Simulation summary

the (110) Ag1 Cu1 Sc1 Y1 surface (space group P4mm, tetragonal) (film thickness 11.9 Å) was studied in GGA-PBEsol, where its average DOS within approximately ±0.2 eV of the Fermi level equals 0.798 states/eV per atom.
Ag2 Al1 Cu4 (space group R3m, rhombohedral) was studied in EAM (force field) (remark: without LO-TO splitting), where its highest phonon wavenumber at q = 0 (without LO–TO splitting) equals 265 cm-1.
Within GGA-PBEsol, the (010) Co3 Ni2 Ru2 surface (space group Cm, monoclinic) (film thickness 3.6 Å) is found to have an average distance from each atom to its closest neighbor of 2.358 Å, a slab thickness between the outermost nuclei of 1.685 Å and a shortest interatomic contact of 2.309 Å.
Within r2SCAN meta-GGA, the (110) Cu2 Ge1 S3 surface (space group Cmc21, orthorhombic) (film thickness 11.1 Å) is found to have an ionisation energy of 5.25 eV.
A (0001) thin film of Rh2 Sc3 (~11 Å thick, outermost Sc replaced by Zr) was studied in DFT-LDA, where its theoretical E_g equals 0.00 eV.
A (110) thin film of Ca1 Mg1 Y1 Zn1 (~10 Å thick, outermost Ca replaced by Li) was studied in GGA-PBEsol, where its work function Φ equals 3.34 eV.
Within TM, the (001) S2 Y1 surface (space group P21/c, monoclinic) (film thickness 3.9 Å) is found to have an electron affinity of 3.66 eV.
the (001) Ba1 Bi2 In4 surface (space group P42/mnm, tetragonal) (film thickness 8.0 Å) was studied in GGA-PBEsol, where its average DOS within approximately ±0.2 eV of the Fermi level equals 0.383 states/eV per atom.